Formula	Symmetry	Theory	Remark	ΔE_f [eV per atom]
Hf4CoNi3Si4	Pmm2	vdW-DF-C09	doubtful: it includes the strain energy of another functional's geometry	-0.44
V3Rh	Pm-3n, #223	optB86b-vdW	doubtful: it includes the strain energy of another functional's geometry	-0.32
AlGa	R-3m, #166	DFT-r2SCAN	-	0.09
Ba2AuIn7	P-4m2, #115	PET-OMAD-S (machine-learned potential)	-	-0.42